Calculated properties

Crystal & Method & Remark & Thermodynamic threshold (T = 0 K) [eV] \\
\hline
the gas-phase ion-pair formation e⁻ + CdBr2 → CdBr⁺ + Br⁻ + e⁻ & B2GP-PLYP-D3(BJ)//ωB97X-D3(BJ) & not checked against measurements & 8.58 \\